r²SCAN+rVV10 run on porous organosilicate glass (SiCOH) with two methyl groups to three Si (modelled as Si27C18O45H54), one NH3 molecule, at one cell's bottleneck, centred 2.45 Å from the nearest atom of the undisturbed glass, closest contact H to H 2.29 Å (remark: the glass is a bond-switching model; the top is approximate, as no saddle converged) finished: length of the hop over the barrier = 6.1 Å, largest net move of an atom of the glass in the hop over the barrier = 0.2 Å, barrier of that single hop from its shallower side (at coarser settings) = 0.01 eV, barrier of that single hop from its deeper side (at coarser settings) = 0.19 eV
r²SCAN+rVV10 run on hydrogenated amorphous carbon (a-C:H) with 36% H (modelled as C96H54), one NO molecule, at one cell's bottleneck, in a ring of 26 C atoms, centred 1.38 Å from the nearest atom of the undisturbed glass, closest contact N to H 1.56 Å (remark: the glass is a bond-switching model; the search can miss sites where the gas takes an electron or reacts; the barrier is only a lower bound for its path) finished: length of the hop over the barrier = 4.2 Å, largest net move of an atom of the glass in the hop over the barrier = 0.7 Å
r²SCAN+rVV10 run on amorphous TiO2, one H2O molecule, at one cell's bottleneck, in a ring of 5 Ti and 5 O atoms, centred 1.6 Å from the nearest atom of the undisturbed glass, closest contact H to O 1.48 Å (remark: a learned potential made the glass; bonds of the glass change; for the intact gas, which may also react with the glass; a lower path may be missing) finished: length of the hop over the barrier = 1.3 Å, largest net move of an atom of the glass in the hop over the barrier = 1.7 Å, barrier of that single hop from its shallower side (at coarser settings) = 0.58 eV, barrier of that single hop from its deeper side (at coarser settings) = 0.80 eV
r²SCAN+rVV10 run on SiO₂ glass of ordinary density modelled by the bond-switching method, one NH3 molecule, passing through a ring of 9 Si and 9 O at one periodic cell's bottleneck, centred 2.46 Å from the nearest atom of the undisturbed structure, closest contact 2.33 Å between H of the gas and O of the glass (remark: the glass is a bond-switching model) finished: length of the hop over the barrier = 2.5 Å, largest net move of an atom of the glass in the hop over the barrier = 0.4 Å, barrier of that single hop from its shallower side (at coarser settings) = 0.31 eV, barrier of that single hop from its deeper side (at coarser settings) = 0.40 eV
r²SCAN+rVV10 run on hydrogenated amorphous silicon carbonitride (SiCN:H) with 21% H (modelled as Si46N32C26H28), one Kr atom, at one cell's bottleneck, in a ring of 9 Si, 4 C and 5 N atoms, centred 1.28 Å from the nearest atom of the undisturbed glass, closest contact Kr to H 2.17 Å (remark: the glass is a bond-switching model) finished: length of the hop over the barrier = 6.2 Å, largest net move of an atom of the glass in the hop over the barrier = 0.5 Å, barrier of that single hop from its shallower side (at coarser settings) = 2.10 eV, barrier of that single hop from its deeper side (at coarser settings) = 3.14 eV
r²SCAN+rVV10 run on amorphous Si₂₈B₆P₄O₇₅ (BPSG, 3 B : 2 P : 14 Si), one HCl molecule, bottleneck in one cell, ring of 8 Si + 2 B + 1 P + 11 O, center 1.31 Å from the closest atom of the pristine glass, closest contact d(H–O) = 2.19 Å (remark: the glass is a bond-switching model; for the intact gas, which may also react with the glass) finished: length of the hop over the barrier = 3.5 Å, largest net move of an atom of the glass in the hop over the barrier = 1.1 Å, barrier of that single hop from its shallower side (at coarser settings) = 0.20 eV, barrier of that single hop from its deeper side (at coarser settings) = 0.72 eV
r²SCAN+rVV10 run on phosphosilicate glass with one P to eight Si (modelled as Si32P4O74), one Kr atom, at one cell's bottleneck, in a ring of 7 Si, 2 P and 9 O atoms, centred 1.93 Å from the nearest atom of the undisturbed glass, closest contact Kr to O 2.66 Å (remark: the glass is a bond-switching model) finished: length of the hop over the barrier = 4.1 Å, largest net move of an atom of the glass in the hop over the barrier = 0.8 Å, barrier of that single hop from its shallower side (at coarser settings) = 0.23 eV, barrier of that single hop from its deeper side (at coarser settings) = 1.40 eV
r²SCAN+rVV10 run on hydrogenated amorphous silicon carbonitride (SiCN:H) with 39% H (modelled as Si36N22C28H54), one H2O molecule, at one cell's bottleneck, centred 1.94 Å from the nearest atom of the undisturbed glass, closest contact H to H 1.90 Å (remark: the glass is a bond-switching model; for the intact gas, which may also react with the glass) finished: length of the hop over the barrier = 4.2 Å, largest net move of an atom of the glass in the hop over the barrier = 0.4 Å, barrier of that single hop from its shallower side (at coarser settings) = 0.23 eV, barrier of that single hop from its deeper side (at coarser settings) = 0.45 eV
r²SCAN+rVV10 run on fluorinated silicate glass (SiOF) containing 7 at.% F (Si₃₆F₈O₆₈ cell), one Xe atom, passing through a ring of 7 Si and 7 O at one periodic cell's bottleneck, centred 2.47 Å from the nearest atom of the undisturbed structure, closest contact 2.94 Å between Xe of the gas and O of the glass (remark: the glass is a bond-switching model) finished: length of the hop over the barrier = 3.3 Å, largest net move of an atom of the glass in the hop over the barrier = 0.5 Å, barrier of that single hop from its shallower side (at coarser settings) = 0.20 eV, barrier of that single hop from its deeper side (at coarser settings) = 0.97 eV
r²SCAN+rVV10 run on organosilicate glass (SiCOH) with CH3/Si = 1 (Si₂₂C₂₂O₃₃H₆₆ model), one H2O molecule, diffusion bottleneck in a single cell, its center 1.65 Å from the closest atom of the guest-free glass, closest contact d(H···H) = 2.07 Å (remark: the glass is a bond-switching model; a lower path may be missing) finished: length of the hop over the barrier = 2.7 Å, largest net move of an atom of the glass in the hop over the barrier = 1.1 Å, barrier of that single hop from its shallower side (at coarser settings) = 0.04 eV, barrier of that single hop from its deeper side (at coarser settings) = 0.12 eV
r²SCAN+rVV10 run on amorphous SiOCN containing 11 atomic percent hydrogen (modeled as Si₄₀O₄₀N₁₈C₁₀H₁₄), one NO molecule, at one cell's bottleneck, in a ring of 10 Si, 2 C, 2 N and 6 O atoms, centred 2.16 Å from the nearest atom of the undisturbed glass, closest contact N to O 2.30 Å (remark: the glass is a bond-switching model; the search can miss sites where the gas takes an electron or reacts) finished: length of the hop over the barrier = 3.6 Å, largest net move of an atom of the glass in the hop over the barrier = 0.3 Å, barrier of that single hop from its shallower side (at coarser settings) = 0.10 eV, barrier of that single hop from its deeper side (at coarser settings) = 0.57 eV
r²SCAN+rVV10 run on a-Al₃O₃N, one He atom, at the migration bottleneck of one glass model, inside a ring with 4 Al, 1 N and 3 O members, centred 0.97 Å from the nearest atom before gas insertion, tightest contact 1.87 Å from guest He to host O (remark: a learned potential made the glass; bonds of the glass change) finished: length of the hop over the barrier = 3.6 Å, largest net move of an atom of the glass in the hop over the barrier = 0.2 Å, barrier of that single hop from its shallower side (at coarser settings) = 0.91 eV, barrier of that single hop from its deeper side (at coarser settings) = 1.63 eV